Simulation summary

- Pt2Pd2Sn [C2/m], (110) surface, 10.2 Å film: DFT-r2SCAN DOS within ~0.2 eV of EF 0.706 states/eV per atom
- BiSnAu2, (001) surface slab, about 8 Å thick ({10-10} on the underlying hexagonal axes): DFT-PBEsol DOS within ~0.2 eV of EF 0.464 states/eV per atom
- ordered Ga0.2Al0.8As [I-4m2]: DFT-PBEsol B0 72 GPa
- NbCl3Br [C2/m], neutral Xe in an interstitial position, 30-atom cell: rVV10 theoretical largest Eg near the Fermi energy 0.747 eV, theoretical occupied-unoccupied gap 0.747 eV
- TiZrHf4N6 [P3], neutral Zr on the Hf site (site 2 of 2), 36-atom cell, from the pure elements: DFT-PBEsol defect formation energy -0.04 eV
- AlKRbF5 [Pmmm], Tl dopant on a K site, 1 in 4: r2SCAN+SOC (remark: doubtful: it includes the strain energy of another functional's geometry) ΔE_sub 2.65 eV
- RhYBC [P4/nmm]: TM DOS within ~0.4 eV of EF 0.461 states/eV per atom
- RuCu5 [C2/m]: DFT-r2SCAN shortest nearest-neighbor distance 2.501 Å